CrPt5 [P4/mmm] (-0.5% biaxial strain in the (001) plane) was studied in vdW-DF2, where its net magnetization equals 0.17 Bohr magnetons per atom.
Within HSE, BaCaMn₄As₄ [Pm, monoclinic] (remark: doubtful: the result may have an error that comes from the set-up or the analysis) is found to have a net magnetization of 0.01 Bohr magnetons per atom.
Mn₈Co₁₀NiPd [I4/mmm, tetragonal] ((001) in-plane biaxial strain of +2.4%) was studied in LDA, where its net magnetization equals 1.62 Bohr magnetons per atom.
Within r²SCAN, Eu₂Rh₂Al₈SiGe₃ [I4mm, tetragonal] (at 4 GPa) is found to have a net magnetization of 0.86 Bohr magnetons per atom.